DFT results

PBEsol predicts that HfO2: polar orthorhombic HfO2 with 1 N and 3 H added, and 1 O removed, in charge state −1, structure 04c389 has a total energy change from the initial state of -0.34 eV. PBEsol predicts that In2O3: In2O3 with 4 F added and 1 O removed, in charge state −1, structure 26af9a has a total energy change from the initial state of -0.07 eV. PBEsol gives Si: the Si(001) surface with 3 O and 3 H added, structure c278ef a total energy change from the initial state of -0.27 eV. PBEsol predicts that GaN: GaN with 4 H added, structure 3f3da1 has a total energy change from the initial state of -1.71 eV.